Relaxed structures from a DFT study of Cl on O's site next to F on O's site in Al2O3 (R-3c)

They can include metastable forms and reference structures, such as a clean host or a free molecule. Learned potentials proposed many of the starting structures, and made any amorphous part.

A periodic cell (Al76ClFO112, charge +2), relaxed in HSE06:
190
Lattice="4.7529 10.9763 -4.3267 7.1293 -9.6043 -4.3267 -11.8822 -1.372 -4.3267" pbc="T T T"
O -0.729 -1.483 -11.903
O 1.657 0.097 -11.895
O -0.92 1.358 -11.879
Al 0.007 -0.01 -11.054
Al -0.049 -2.726 -10.599
Al -2.373 1.355 -10.572
Al 2.382 1.362 -10.576
O 0.832 -4.141 -9.79
O 3.051 -2.855 -9.784
O -3.839 4.097 -9.751
O -1.659 5.386 -9.754
O -1.679 -5.385 -9.743
O -3.833 -4.12 -9.73
O -1.667 -2.856 -9.735
O 0.719 -1.272 -9.74
O 5.482 -1.25 -9.728
O -4.01 -1.234 -9.727
O -1.451 -0.001 -9.723
O 3.302 -0.008 -9.74
O 0.739 1.242 -9.735
O -4.013 1.293 -9.707
O 5.474 1.264 -9.733
O -1.633 2.854 -9.749
O 3.09 2.853 -9.733
O 0.891 4.114 -9.708
Al -4.741 -5.504 -8.895
Al -0.074 -5.53 -8.892
Al -2.369 -1.368 -8.882
Al 2.371 -1.364 -8.899
Al 7.135 -1.349 -8.886
Al 0.016 2.698 -8.906
Al -4.82 2.753 -8.932
Al 4.742 2.751 -8.9
Al -2.34 6.9 -8.927
Al -2.375 4.109 -8.603
Al 2.148 -4.111 -8.544
Al -4.737 -8.255 -8.37
Al -2.391 -4.108 -8.409
Al -4.742 0.005 -8.41
Al 0.001 -0.016 -8.413
Al 4.753 0.021 -8.416
Al 9.509 -0.003 -8.416
Al 2.373 4.12 -8.419
Al -4.759 8.225 -8.421
Cl 4.127 -4.241 -7.715
O -0.921 -9.614 -7.574
O -3.101 -8.358 -7.555
O -5.473 -6.757 -7.571
O -0.745 -6.762 -7.577
O -3.301 -5.496 -7.568
O 1.427 -5.499 -7.601
O -5.475 -4.232 -7.561
O -0.74 -4.232 -7.577
O -3.107 -2.624 -7.57
O 1.625 -2.634 -7.595
O 6.428 -2.63 -7.566
O -5.666 -1.355 -7.567
O -0.926 -1.371 -7.566
O 8.593 -1.368 -7.568
O 3.84 -1.342 -7.556
O -3.102 -0.1 -7.563
O 1.65 -0.116 -7.573
O 6.403 -0.111 -7.562
O -5.464 1.501 -7.574
O -0.714 1.488 -7.58
O 4.017 1.491 -7.576
O 8.779 1.478 -7.553
O 6.194 2.747 -7.557
O 1.431 2.758 -7.566
O -5.507 3.986 -7.628
O 4.012 4.006 -7.582
O 8.78 3.998 -7.578
O -7.878 5.601 -7.588
O 1.645 5.604 -7.582
O -5.692 6.853 -7.598
O -0.932 6.881 -7.608
O -3.102 8.096 -7.577
O -3.192 2.842 -7.457
O -0.848 4.04 -7.484
O -3.074 5.472 -7.48
Al -7.128 -6.868 -6.808
Al -4.833 5.477 -6.797
Al 0.027 5.551 -6.765
Al -2.379 -6.868 -6.728
Al 2.358 -6.876 -6.724
Al 9.498 -2.759 -6.735
Al -4.747 -2.733 -6.734
Al -0.014 -2.742 -6.724
Al -2.342 1.318 -6.699
Al -7.151 1.365 -6.732
Al 2.385 1.363 -6.733
Al 7.121 1.382 -6.728
Al 4.74 5.486 -6.746
Al -2.368 9.62 -6.733
Al 4.843 -2.555 -6.608
Al -4.741 -5.481 -6.255
Al -0.011 -5.486 -6.25
Al -9.505 2.734 -6.253
Al -4.828 2.699 -6.251
Al 4.738 2.74 -6.261
Al -2.393 6.934 -6.257
Al 2.389 6.878 -6.257
Al 7.112 6.859 -6.256
Al 2.379 -9.598 -6.241
Al -7.119 -1.36 -6.246
Al -2.375 -1.372 -6.235
Al 2.369 -1.366 -6.245
Al 7.197 -1.343 -6.239
Al 0.056 2.714 -6.235
Al 4.715 -5.639 -6.093
Al -2.405 4.114 -6.065
O -4.12 4.219 -5.509
O -1.43 5.526 -5.492
O 0.908 -6.857 -5.414
O 5.73 -6.902 -5.363
O -1.661 -5.603 -5.415
O 3.071 -5.594 -5.361
O 7.875 -5.632 -5.393
O -8.762 -4.036 -5.384
O -4.024 -3.998 -5.411
O 0.728 -4.001 -5.416
O 5.492 -4.041 -5.398
O -6.196 -2.725 -5.421
O -1.454 -2.743 -5.408
O 3.326 -2.718 -5.394
O -8.766 -1.501 -5.404
O -4.02 -1.473 -5.404
O 0.728 -1.485 -5.407
O 5.543 -1.452 -5.364
O -6.391 0.121 -5.411
O -1.647 0.12 -5.402
O 3.118 0.11 -5.405
O -8.591 1.356 -5.41
O -3.826 1.405 -5.395
O 0.933 1.354 -5.405
O 5.68 1.386 -5.403
O -6.441 2.625 -5.418
O -1.615 2.642 -5.426
O 3.092 2.629 -5.416
O 0.714 4.235 -5.404
O 5.446 4.225 -5.427
O 3.28 5.489 -5.418
O 5.468 6.745 -5.419
O 0.728 6.768 -5.421
O 3.103 8.351 -5.414
O 0.922 9.609 -5.403
O 3.075 -8.142 -5.348
Al -2.377 -4.111 -4.575
Al 2.365 -4.097 -4.561
Al -9.49 -0.021 -4.558
Al -4.735 0.015 -4.554
Al -0.011 -0.001 -4.558
Al 2.374 4.11 -4.57
Al 4.744 8.227 -4.584
Al 4.741 -8.268 -4.549
Al 4.764 0.023 -4.548
Al 2.355 -6.868 -4.075
Al -4.738 -2.718 -4.096
Al -0.003 -2.74 -4.085
Al -7.132 1.356 -4.086
Al 2.382 1.356 -4.092
Al 0.021 5.523 -4.146
Al 4.714 5.491 -4.11
Al 4.76 -2.75 -4.037
Al -2.393 1.476 -4.029
O -0.925 -4.114 -3.253
O 3.821 4.113 -3.252
O 1.633 5.37 -3.255
O 1.641 -5.375 -3.236
O 3.828 -4.118 -3.243
O -3.103 -2.852 -3.247
O 1.655 -2.854 -3.245
O -5.48 -1.257 -3.242
O -0.728 -1.256 -3.243
O 4.037 -1.26 -3.234
O -3.298 0.013 -3.242
O 1.458 -0.005 -3.242
O -5.491 1.259 -3.242
O -0.712 1.28 -3.239
O 4.029 1.259 -3.246
O 1.661 2.838 -3.243
F -0.718 4.088 -3.164
O -3.093 2.779 -3.04
Al -2.386 -1.358 -2.412
Al 2.384 -1.368 -2.407
Al 0.094 2.649 -2.328
Al 0 -0.033 -1.919
O 0.932 -1.388 -1.088
O -1.647 -0.117 -1.077
O 0.747 1.44 -1.06

A periodic cell (Al76ClFO112), relaxed in HSE06:
190
Lattice="4.7529 10.9763 -4.3267 7.1293 -9.6043 -4.3267 -11.8822 -1.372 -4.3267" pbc="T T T"
O -0.714 -1.466 -11.91
O 1.673 0.082 -11.86
O -0.933 1.403 -11.912
Al 0.003 0.026 -11.08
Al 0.027 -2.728 -10.576
Al -2.369 1.381 -10.592
Al 2.379 1.372 -10.569
O -1.451 0.007 -9.752
O -1.583 -5.292 -9.699
O -3.813 -4.108 -9.74
O 0.943 -4.107 -9.726
O 3.122 -2.862 -9.726
O -1.634 -2.826 -9.743
O -4.024 -1.253 -9.744
O 0.735 -1.259 -9.732
O 5.485 -1.255 -9.739
O 3.304 -0.002 -9.728
O -4.024 1.264 -9.747
O 0.729 1.257 -9.733
O 5.475 1.256 -9.732
O -1.652 2.857 -9.731
O 3.103 2.855 -9.717
O -3.831 4.112 -9.729
O 0.918 4.117 -9.719
O -1.649 5.374 -9.724
O -3.838 -6.905 -9.465
Al -4.751 -5.478 -8.871
Al 0.038 -5.47 -8.864
Al -2.373 -1.357 -8.909
Al 2.384 -1.376 -8.906
Al 7.13 -1.32 -8.897
Al -4.749 2.739 -8.894
Al -0.002 2.737 -8.906
Al 4.743 2.737 -8.891
Al -2.378 6.853 -8.883
Al -4.691 -8.221 -8.488
Al -2.371 -4.096 -8.391
Al 2.386 -4.12 -8.413
Al -4.752 0.004 -8.423
Al 0.004 -0.01 -8.434
Al 4.755 -0.001 -8.419
Al 9.521 0.026 -8.423
Al -2.377 4.109 -8.411
Al 2.377 4.122 -8.415
Al -4.746 8.228 -8.402
O -0.92 -9.619 -7.571
O -5.484 -6.746 -7.562
O -0.741 -6.739 -7.569
O 1.436 -5.479 -7.559
O -5.489 -4.221 -7.567
O -0.724 -4.211 -7.554
O -3.112 -2.622 -7.576
O 1.648 -2.636 -7.574
O 6.413 -2.556 -7.596
O -5.671 -1.379 -7.581
O -0.924 -1.371 -7.584
O 3.838 -1.38 -7.582
O 8.6 -1.337 -7.576
O -3.109 -0.118 -7.6
O 1.654 -0.12 -7.585
O 6.405 -0.08 -7.579
O -5.491 1.479 -7.582
O -0.719 1.471 -7.595
O 4.025 1.482 -7.576
O 8.78 1.498 -7.578
O -3.309 2.732 -7.586
O 1.451 2.749 -7.568
O 6.198 2.75 -7.566
O -5.469 4.005 -7.56
O -0.726 3.996 -7.559
O 4.019 4.003 -7.556
O 8.769 4.019 -7.584
O -7.817 5.626 -7.568
O -3.09 5.588 -7.556
O 1.649 5.601 -7.56
O -0.918 6.85 -7.56
O -5.654 6.861 -7.562
O -3.099 8.105 -7.566
O -3.084 -8.373 -7.518
O -3.28 -5.423 -7.492
O 4.012 -4.212 -7.538
F 6.884 -4.876 -6.986
Al -2.379 1.351 -6.776
Al 2.371 1.373 -6.793
Al -7.12 -6.86 -6.731
Al -2.392 -6.859 -6.728
Al 2.281 -6.908 -6.73
Al -4.759 -2.751 -6.726
Al -0.006 -2.734 -6.73
Al 4.774 -2.72 -6.724
Al 9.548 -2.682 -6.736
Al -7.133 1.359 -6.737
Al 7.137 1.384 -6.737
Al -4.736 5.486 -6.719
Al 0.001 5.481 -6.735
Al 4.759 5.496 -6.733
Al -2.385 9.593 -6.732
Al 2.362 -9.613 -6.256
Al -7.144 -1.393 -6.254
Al -2.396 -1.389 -6.268
Al 2.37 -1.405 -6.278
Al 7.15 -1.362 -6.259
Al -0.009 2.73 -6.261
Al 4.759 2.744 -6.251
Al 2.391 6.896 -6.275
Al -4.753 -5.491 -6.243
Al -0.023 -5.473 -6.236
Al 4.573 -5.411 -6.21
Al -4.755 2.739 -6.245
Al -2.358 6.846 -6.231
Al 7.136 6.852 -6.235
Al -9.454 2.87 -6.067
O 5.634 -6.798 -5.459
O 3.159 0.058 -5.467
O -1.692 2.564 -5.489
O 3.075 -8.125 -5.397
O 0.887 -6.866 -5.407
O -1.651 -5.6 -5.387
O 3.019 -5.594 -5.384
O -8.776 -4.011 -5.402
O -4.039 -4.003 -5.389
O 0.713 -3.998 -5.397
O 5.423 -3.986 -5.361
O -6.219 -2.755 -5.41
O -1.468 -2.745 -5.416
O 3.28 -2.74 -5.399
O -8.78 -1.493 -5.41
O -4.045 -1.497 -5.421
O 0.72 -1.488 -5.422
O 5.5 -1.489 -5.417
O -6.427 0.096 -5.431
O -1.682 0.077 -5.437
O -3.879 1.321 -5.446
O 0.925 1.327 -5.43
O -8.57 1.378 -5.394
O 5.679 1.371 -5.412
O -6.402 2.635 -5.402
O 3.101 2.614 -5.407
O -4.013 4.222 -5.4
O 0.758 4.235 -5.383
O 5.479 4.229 -5.399
O -1.416 5.482 -5.362
O 3.343 5.532 -5.446
O 0.749 6.79 -5.423
O 5.497 6.755 -5.398
O 3.112 8.36 -5.411
O 0.924 9.618 -5.416
Al 4.745 -8.21 -4.571
Al -2.383 -4.113 -4.573
Al -4.805 -0.035 -4.578
Al -0.052 -0.032 -4.576
Al 4.815 -0.029 -4.575
Al 2.472 4.206 -4.636
Al 4.763 8.244 -4.568
Al 2.343 -4.096 -4.539
Al -9.514 -0.021 -4.539
Al -2.363 4.04 -4.53
Al 2.46 1.145 -4.228
Al -2.494 1.314 -4.151
Al 2.358 -6.86 -4.079
Al -4.757 -2.756 -4.085
Al 4.737 -2.757 -4.074
Al -0.011 -2.744 -4.087
Al -7.159 1.368 -4.087
Al 4.787 5.508 -4.072
Al 0.109 5.619 -4.122
O -0.922 -4.11 -3.251
O -5.5 -1.285 -3.252
O -0.736 -1.274 -3.251
O -3.347 -0.036 -3.261
O 1.446 -0.045 -3.275
O -0.839 1.18 -3.277
O 4.022 1.234 -3.272
O -3.304 2.749 -3.288
O 1.818 5.459 -3.31
O 1.637 -5.379 -3.233
O 3.815 -4.118 -3.229
O -3.103 -2.851 -3.249
O 1.637 -2.863 -3.238
O 4.017 -1.266 -3.25
O -5.542 1.215 -3.242
O 3.837 4.107 -3.247
Cl 1.475 2.734 -3.119
Al -0.72 2.918 -2.82
Al -2.376 -1.359 -2.412
Al 2.362 -1.39 -2.387
Al 0.009 0.042 -1.893
O 0.924 -1.376 -1.085
O -1.663 -0.092 -1.092
O 0.729 1.402 -0.962

A periodic cell (Al76ClFO112, charge -2), relaxed in HSE06:
190
Lattice="4.7529 10.9763 -4.3267 7.1293 -9.6043 -4.3267 -11.8822 -1.372 -4.3267" pbc="T T T"
O -0.724 -1.477 -11.906
O -0.937 1.382 -11.891
O 1.703 0.064 -11.812
Al 0.008 0.02 -11.074
Al -0.013 -2.723 -10.582
Al -2.364 1.375 -10.59
Al 2.373 1.383 -10.553
O 3.091 -2.841 -9.76
O -4.027 1.255 -9.755
O -1.618 -5.313 -9.704
O -3.818 -4.108 -9.722
O 0.89 -4.084 -9.733
O -1.657 -2.831 -9.741
O -4.014 -1.263 -9.74
O 0.716 -1.26 -9.741
O 5.484 -1.27 -9.735
O -1.456 0.009 -9.735
O 3.317 0.003 -9.732
O 0.725 1.266 -9.72
O 5.482 1.252 -9.727
O -1.651 2.852 -9.725
O 3.115 2.858 -9.711
O -3.834 4.111 -9.748
O 0.93 4.121 -9.726
O -1.65 5.372 -9.739
O -3.94 -6.887 -9.566
Al -4.757 -5.487 -8.865
Al 0.009 -5.455 -8.871
Al -2.372 -1.355 -8.889
Al 2.377 -1.374 -8.915
Al 7.134 -1.399 -8.897
Al -4.76 2.742 -8.915
Al 4.756 2.74 -8.891
Al 0.003 2.757 -8.876
Al -2.369 6.843 -8.892
Al -4.696 -8.237 -8.527
Al -2.385 -4.087 -8.391
Al 2.353 -4.103 -8.412
Al -4.739 0.018 -8.416
Al 0.005 0.004 -8.418
Al 4.767 -0.02 -8.418
Al 9.504 0.002 -8.43
Al -2.379 4.095 -8.398
Al 2.377 4.125 -8.407
Al -4.751 8.225 -8.407
O -0.903 -9.601 -7.553
O -5.48 -6.759 -7.563
O -0.748 -6.726 -7.559
O 1.376 -5.439 -7.552
O -5.473 -4.235 -7.568
O -0.752 -4.194 -7.552
O 3.98 -4.151 -7.582
O -3.105 -2.611 -7.568
O 1.637 -2.629 -7.576
O 6.42 -2.647 -7.57
O -5.635 -1.383 -7.579
O -0.922 -1.361 -7.581
O 3.851 -1.393 -7.598
O 8.591 -1.372 -7.572
O -3.108 -0.095 -7.575
O 1.692 -0.144 -7.648
O 6.406 -0.125 -7.567
O -5.517 1.48 -7.585
O -0.715 1.487 -7.561
O 4.05 1.48 -7.593
O 8.771 1.476 -7.575
O -3.378 2.717 -7.649
O 6.211 2.741 -7.575
O 1.464 2.752 -7.579
O -5.503 4.017 -7.582
O -0.696 4.034 -7.62
O 4.027 4.003 -7.563
O 8.773 4 -7.571
O -7.866 5.607 -7.575
O -3.107 5.587 -7.575
O 1.656 5.609 -7.567
O -5.682 6.854 -7.581
O -0.921 6.853 -7.573
O -3.105 8.097 -7.57
O -3.076 -8.345 -7.507
O -3.282 -5.439 -7.51
Al 2.394 1.361 -6.837
Al -7.112 -6.872 -6.731
Al -2.392 -6.854 -6.716
Al 2.27 -6.829 -6.706
Al -4.74 -2.755 -6.72
Al -0.006 -2.721 -6.721
Al 4.763 -2.742 -6.738
Al 9.505 -2.728 -6.73
Al -7.155 1.364 -6.737
Al -2.395 1.4 -6.718
Al 7.14 1.364 -6.733
Al -4.768 5.496 -6.734
Al 0.005 5.485 -6.721
Al 4.754 5.49 -6.735
Al -2.399 9.587 -6.725
Al 4.705 -5.47 -6.29
Al -7.128 -1.396 -6.26
Al 2.381 -1.39 -6.266
Al 7.155 -1.383 -6.259
Al 4.77 2.734 -6.253
Al -4.782 2.756 -6.27
Al 7.134 6.836 -6.252
Al -2.378 6.854 -6.252
Al 2.371 6.878 -6.26
Al 2.355 -9.626 -6.244
Al -4.752 -5.5 -6.244
Al -0.039 -5.457 -6.24
Al -2.371 -1.342 -6.238
Al -0.058 2.722 -6.2
Al -9.507 2.839 -6.074
O -1.904 2.846 -5.735
O 1.152 1.098 -5.572
O 3.299 0.007 -5.489
O 3.079 -8.122 -5.414
O 5.635 -6.889 -5.442
O 0.891 -6.847 -5.401
O -1.654 -5.594 -5.386
O 3.076 -5.591 -5.383
O -8.766 -4.032 -5.407
O -4.031 -4.008 -5.394
O 0.718 -4.01 -5.394
O 5.472 -4.016 -5.405
O -6.203 -2.759 -5.411
O -1.471 -2.745 -5.419
O 3.302 -2.749 -5.399
O -8.743 -1.507 -5.384
O -4.04 -1.498 -5.416
O 0.727 -1.516 -5.419
O 5.534 -1.525 -5.412
O -6.433 0.099 -5.424
O -1.649 0.134 -5.432
O -3.934 1.339 -5.416
O -8.551 1.395 -5.356
O 5.705 1.363 -5.418
O 3.142 2.612 -5.419
O -6.414 2.653 -5.402
O 5.477 4.226 -5.415
O -4.107 4.279 -5.442
O 0.763 4.251 -5.424
O -1.455 5.511 -5.413
O 3.314 5.509 -5.419
O 0.738 6.745 -5.408
O 5.483 6.746 -5.409
O 3.106 8.336 -5.407
O 0.902 9.585 -5.4
Al 4.75 -8.248 -4.577
Al -2.38 -4.105 -4.562
Al 2.371 -4.115 -4.559
Al -4.836 -0.06 -4.574
Al 4.868 -0.057 -4.572
Al -2.446 4.13 -4.614
Al 2.434 4.152 -4.616
Al 4.755 8.241 -4.578
Al -9.452 -0.02 -4.498
Al -0.014 0.013 -4.503
F -0.232 2.235 -4.501
Al 2.519 1.098 -4.276
Al 2.386 -6.861 -4.083
Al -4.757 -2.758 -4.079
Al 4.763 -2.782 -4.093
Al 0.008 -2.746 -4.093
Al -7.143 1.398 -4.078
Al -0.029 5.426 -4.053
Al 4.758 5.502 -4.083
Al -2.703 1.399 -4.003
O -5.548 -1.299 -3.26
O -0.737 -1.315 -3.269
O 1.622 -0.154 -3.328
O -3.449 -0.105 -3.256
O 4.072 1.215 -3.273
O -3.406 3.048 -3.324
O -1.065 4.115 -3.265
O 1.644 -5.395 -3.236
O -0.919 -4.121 -3.249
O 3.837 -4.134 -3.243
O -3.107 -2.854 -3.242
O 1.66 -2.899 -3.237
O 4.089 -1.305 -3.23
O -5.531 1.255 -3.23
O 3.831 4.132 -3.242
O 1.65 5.369 -3.221
Cl 1.567 2.669 -3.067
Al -0.841 2.106 -2.833
Al 2.425 -1.435 -2.398
Al -2.352 -1.343 -2.416
Al 0.111 0.064 -1.893
O 0.951 -1.394 -1.084
O -1.67 -0.143 -1.069
O 0.811 1.362 -0.824

A periodic cell (Al76ClFO112, charge +2), relaxed in DD-r2SCAN (32.2% exact exchange):
190
Lattice="4.7188 10.8976 -4.2966 7.0782 -9.5354 -4.2966 -11.797 -1.3622 -4.2966" pbc="T T T"
O -0.723 -1.472 -11.819
O 1.645 0.095 -11.811
O -0.911 1.348 -11.795
Al 0.008 -0.01 -10.976
Al -0.047 -2.707 -10.526
Al -2.354 1.345 -10.499
Al 2.366 1.352 -10.502
O -1.666 -5.348 -9.675
O -3.805 -4.09 -9.662
O 0.826 -4.111 -9.722
O -1.653 -2.835 -9.667
O 3.03 -2.834 -9.717
O 0.715 -1.264 -9.671
O -3.98 -1.226 -9.659
O 5.445 -1.243 -9.659
O -1.44 -0.001 -9.655
O 3.279 -0.008 -9.672
O 0.735 1.234 -9.666
O 5.436 1.255 -9.665
O -1.619 2.833 -9.681
O 3.069 2.832 -9.664
O -3.811 4.067 -9.682
O -1.645 5.347 -9.685
O -3.982 1.283 -9.639
O 0.885 4.084 -9.64
Al -4.782 2.732 -8.867
Al -2.323 6.849 -8.863
Al -4.705 -5.465 -8.832
Al -0.073 -5.49 -8.829
Al -2.351 -1.359 -8.819
Al 2.355 -1.355 -8.836
Al 7.085 -1.34 -8.823
Al 0.017 2.68 -8.842
Al 4.71 2.731 -8.837
Al 2.133 -4.083 -8.486
Al -2.356 4.079 -8.543
Al -2.373 -4.079 -8.351
Al -4.707 0.005 -8.351
Al 0.002 -0.016 -8.354
Al 4.721 0.02 -8.358
Al 9.442 -0.003 -8.358
Al 2.357 4.09 -8.361
Al -4.724 8.166 -8.362
Al -4.702 -8.197 -8.312
Cl 4.096 -4.209 -7.66
O -5.466 3.958 -7.574
O -0.923 6.83 -7.553
O -0.912 -9.546 -7.52
O -3.078 -8.298 -7.502
O -5.432 -6.709 -7.517
O -0.739 -6.715 -7.523
O -3.275 -5.457 -7.514
O 1.418 -5.461 -7.548
O -5.435 -4.202 -7.508
O -0.734 -4.202 -7.523
O -3.083 -2.606 -7.516
O 1.614 -2.616 -7.542
O 6.383 -2.612 -7.511
O -0.918 -1.361 -7.512
O 8.533 -1.359 -7.515
O -5.624 -1.346 -7.513
O 3.815 -1.332 -7.502
O -3.079 -0.1 -7.51
O 1.639 -0.114 -7.52
O 6.358 -0.11 -7.508
O -5.424 1.489 -7.52
O -0.709 1.476 -7.526
O 3.989 1.479 -7.522
O 8.717 1.466 -7.5
O 1.422 2.738 -7.512
O 6.152 2.727 -7.504
O 3.984 3.977 -7.528
O 8.719 3.969 -7.525
O -7.821 5.559 -7.535
O 1.635 5.562 -7.529
O -5.649 6.804 -7.544
O -3.079 8.038 -7.523
O -3.168 2.821 -7.405
O -0.842 4.009 -7.431
O -3.05 5.432 -7.428
Al -7.076 -6.819 -6.758
Al -2.361 -6.82 -6.679
Al 2.342 -6.826 -6.676
Al -4.712 -2.714 -6.685
Al -0.013 -2.723 -6.676
Al 9.431 -2.74 -6.687
Al -2.325 1.307 -6.652
Al -7.099 1.354 -6.684
Al 2.369 1.352 -6.684
Al 7.071 1.372 -6.679
Al -4.797 5.439 -6.749
Al 4.707 5.446 -6.698
Al 0.029 5.509 -6.716
Al -2.35 9.55 -6.684
Al 4.81 -2.536 -6.56
Al 2.363 -9.53 -6.198
Al -4.706 -5.442 -6.211
Al -0.01 -5.448 -6.207
Al -7.067 -1.352 -6.202
Al -2.357 -1.363 -6.192
Al 2.353 -1.357 -6.202
Al 7.146 -1.333 -6.196
Al -9.436 2.714 -6.21
Al -4.793 2.679 -6.207
Al 0.057 2.693 -6.19
Al 4.705 2.72 -6.217
Al 2.373 6.828 -6.214
Al 7.062 6.809 -6.213
Al -2.374 6.884 -6.213
Al 4.685 -5.599 -6.053
Al -2.387 4.083 -6.023
O -4.09 4.188 -5.471
O -1.418 5.485 -5.453
O 0.902 -6.808 -5.376
O -1.648 -5.563 -5.376
O 7.819 -5.591 -5.356
O -3.994 -3.971 -5.373
O 0.725 -3.974 -5.378
O 5.455 -4.013 -5.36
O -6.151 -2.707 -5.382
O -1.443 -2.724 -5.369
O 3.303 -2.698 -5.355
O -8.701 -1.49 -5.365
O -3.989 -1.462 -5.366
O 0.724 -1.474 -5.369
O -6.344 0.118 -5.372
O -1.633 0.118 -5.364
O 3.098 0.107 -5.367
O -8.53 1.345 -5.372
O 0.927 1.343 -5.367
O -3.799 1.394 -5.358
O 5.64 1.376 -5.364
O -6.394 2.606 -5.379
O -1.602 2.623 -5.387
O 3.072 2.61 -5.378
O 0.71 4.202 -5.365
O 5.409 4.193 -5.388
O 3.256 5.449 -5.379
O 0.725 6.718 -5.382
O 5.43 6.696 -5.381
O 3.082 8.29 -5.376
O 0.916 9.54 -5.365
O 3.055 -8.084 -5.312
O 5.69 -6.853 -5.326
O 3.052 -5.554 -5.324
O -8.698 -4.009 -5.346
O 5.505 -1.441 -5.325
Al 4.711 8.168 -4.551
Al 4.709 -8.209 -4.516
Al -2.358 -4.083 -4.542
Al 2.35 -4.069 -4.528
Al -9.421 -0.021 -4.525
Al -4.699 0.014 -4.522
Al -0.01 -0.002 -4.525
Al 4.731 0.022 -4.515
Al 2.357 4.08 -4.537
Al -4.703 -2.7 -4.067
Al -0.001 -2.721 -4.057
Al -7.08 1.346 -4.057
Al 2.366 1.346 -4.063
Al 0.019 5.48 -4.115
Al 4.681 5.451 -4.082
Al 2.34 -6.819 -4.047
Al 4.727 -2.731 -4.009
Al -2.373 1.464 -4.004
O 1.63 -5.338 -3.213
O -0.916 -4.085 -3.229
O 3.802 -4.089 -3.22
O -3.08 -2.832 -3.224
O 1.644 -2.833 -3.222
O 4.009 -1.252 -3.21
O -5.44 -1.25 -3.219
O -0.722 -1.249 -3.22
O -3.272 0.012 -3.219
O 1.45 -0.006 -3.219
O -5.451 1.25 -3.219
O -0.705 1.27 -3.216
O 4 1.25 -3.222
O 1.649 2.817 -3.22
O 3.795 4.082 -3.228
O 1.621 5.331 -3.232
F -0.712 4.058 -3.141
O -3.069 2.757 -3.02
Al 2.368 -1.359 -2.388
Al -2.367 -1.349 -2.394
Al 0.093 2.63 -2.311
Al 0.002 -0.033 -1.906
O 0.926 -1.379 -1.079
O -1.633 -0.116 -1.069
O 0.744 1.429 -1.052
